DFT results

a Si dangling bond (backed by two N and one O) with As in place of the Si near the interface of Si4O5N2 on Si(001), 4.1 Å into the amorphous Si4O5N2 from interface 1 | DFT-HSE06 (remark: one site in one model; this method missed its lab check) | 75As isotropic hyperfine interaction at the main spin-bearing atom, charge state -1: -18.0 MHz
substitutional As on the Si site near the Si3N4 surface covered with SiO2, at a depth of 1.1 Å in amorphous SiO2 from interface 2, with 1 N and 3 O nearest neighbors | DFT-HSE06 (remark: one site in one model; this method missed its lab check) | 75As isotropic hyperfine interaction at the main spin-bearing atom, charge state 0: 3701.5 MHz